Ca₂PF in Pmmn, orthorhombic, (100) surface, 9.6 Å thick; PBEsol; work function: 3.2 eV
Ti3GaC in R-3m, Al substituting for Ga, 1 in 7; r²SCAN; density of states within about 0.4 eV of the Fermi level: 0.637 states/eV per atom
Mo₂CrIr₅ in Amm2, orthorhombic, neutral C interstitial, 32-site supercell; HSE06; density of states within about 0.4 eV of the Fermi level: 0.469 states/eV per atom
CrRh5 in Cmmm, (010) surface, 22.4 Å film; r²SCAN; work function: 4.9 eV
KZnP in P6₃/mmc, hexagonal, (112̄0) surface, 6.1 Å thick; rVV10; ionization potential: 4.1 eV
TaW₇ in P4̄m2, tetragonal; PBEsol; density of states within about 0.4 eV of the Fermi level: 0.512 states/eV per atom
perovskite KNiF3 in Pm-3m; PBEsol; largest spin moment on one atom: 1.500 μB [expt.: ordered moment = 2.2 μB (perovskite, for Ni)]
KLuO₂ in R3̄m, rhombohedral, neutral Lu monovacancy, 28-atom supercell, referenced to the pure elements; r²SCAN; defect formation energy: 13.2 eV